crystal  system  method  remark  result
Zr at the coincidence interface of Ir(111) with Ti-terminated TiN(111)  one solute atom per 1.02 nm², matched at 16:13 surface cells, rotated by 13.9°, TiN strained by 0.8% and 0.8%  r2SCAN  not checked against measurements; an idealized interface, with no sites tried inside the TiN; the conductor would break within itself first  free-surface segregation energy of a substitutional solute in iridium, segregated to the Ir fracture surface (negative if bound) -0.68 eV
Ta at the Σ9 (114)[1-10] symmetric tilt grain boundary in fcc Ir  one solute atom per 1.25 nm²  r2SCAN  not checked against measurements; the parted cell's thin grains changed as it relaxed  FS segregation energy with the solute staying at the site exposed by cleavage, substitutional site in bulk Ir as zero (negative = bound) 0.11 eV
P at the CSL interface of Ir(111) with two graphene layers  1 solute per 0.83 nm², 13:16 surface-cell coincidence, twist 13.9°, graphene strain -0.5% and -0.5%  r2SCAN+rVV10  not checked against measurements; an idealized interface, with no sites tried inside the graphene  free-surface segregation energy of a substitutional solute in iridium, segregated to the Ir fracture surface (negative if bound) -3.65 eV